Compound; Symmetry; Case; Method; Result
tungsten tetraboride; Immm, no. 71; -; HSE06; density of states within about 0.4 eV of the Fermi energy 0.069 states/eV per atom
Ag2Cu2GaInSc2; P-4m2, no. 115; (1+1) SL; v2-sregTM; density of states within about 0.4 eV of the Fermi energy 0.372 states/eV per atom
TaW2; Fd-3m; -; AM05; density of states within about 0.4 eV of the Fermi energy 0.911 states/eV per atom
Co3Ni4Ru3Y2; P6/mmm, no. 191; (1+1) SL; r²SCAN; "density of states within about 0.4 eV of the Fermi energy 0.953 states/eV per atom; spin polarisation in the vicinity of the Fermi level -46.80 %; largest local magnetic moment (spin contribution) 1.840 μ_B"